Simulation summary

[r2SCAN] BaSr7Ti4Tc4O24 (P4/mmm): Debye mean of the sound speeds = 4.75 km/s, highest sound speed in any direction = 7.72 km/s, lowest sound speed in any direction = 4.13 km/s, acoustic impedance of a polycrystal = 43.9 MRayl, least lattice thermal conductivity at 300 K by Cahill's model = 1.32 W/(m K)